Simulation summary

* non-crystalline Zn2SiO4, reaction Zn-O + H2 → Zn-H + H-O of one molecule with one Zn-O bond, attack at Zn in 5-fold O coordination, breaking a typical 2.07 Å bond to O, which has 1 Si and 3 Zn nearest neighbors and bond angles of 96°, 117° and 121° with that bond: transition-state theory on r2SCAN+rVV10 (remark: not checked against measurements; a learned potential made the glass; reducing the cations instead may be far more favourable; a higher saddle may lie on the way; no tunnelling or back reaction) log10 of the prefactor in s⁻¹ (including the zero-point term, 25 °C) 12.4, log10 of the prefactor in s⁻¹ (including the zero-point term, 400 °C) 12.6, log10 of the prefactor in s⁻¹ (including the zero-point term, 900 °C) 12.6